Ti_W in WMn₂Sn (No. 225) (25% Ti) was studied in LDA, where its net μ_spin per cell equals 0.888 μB and its largest local magnetic moment (spin contribution) equals 0.138 μB. NbW2S6 (Cm) was studied in GFN1-xTB (tight binding), where its volume equals 17 A^3/atom. Within HSE06+D3(BJ), Al₅P₄As (No. 160) is found to have a theoretical width of the largest electronic gap close to E_F of 2.011 eV and a theoretical gap between the highest occupied and lowest unoccupied levels of 2.011 eV. Within r²SCAN, neutral V_Pb in a sheet of PbGeS₃ (20-atom cell) (remark: doubtful) is found to have a valence band maximum below the vacuum level of 6.5 eV. Within GGA-PBE, the (100) surface of GaAl4As5 (Imm2) (6.1 Å film) is found to have an electron affinity (EA) of 5.0 eV. The (101̄0) face of 4H-silicon carbide (No. 186) (5.3 Å film, hydrogen-capped) was studied in PBE0@PBE, where its valence band maximum below the vacuum level equals 6.1 eV. The (112̄0) face of WC-type tantalum carbide (No. 187) (10.6 Å film) was studied in RPBE (remark: doubtful: it includes the strain energy of another functional's geometry), where its surface energy equals 2.4 J/m2. In experiments on TaC (phase not stated), the mean surface energy is 1.29 J/m² (1373 K). Within Stillinger-Weber (force field), Hg₈SeSTe₆ (No. 38) is found to have a bulk elastic modulus of 46 GPa. A (001)-cut slab of NiFe (about 9 Å thick ({10-10} on the underlying hexagonal axes)) was studied in GGA-PBEsol, where its work function Φ equals 4.6 eV. Neutral V_Ge (site 1 of 4) in Si₃CGe₂ (No. 156) (36-atom cell, from the pure elements) was studied in SevenNet-l3i5 (machine-learned potential), where its defect formation energy equals 0.3 eV. In₂NSb (No. 160) was studied in GGA-PBEsol, where its volume equals 24 A^3/atom. Within GGA-PBEsol, the (010) face of TiTaAl₄ (No. 38) (7.8 Å film) is found to have a surface energy of 2.0 J/m2.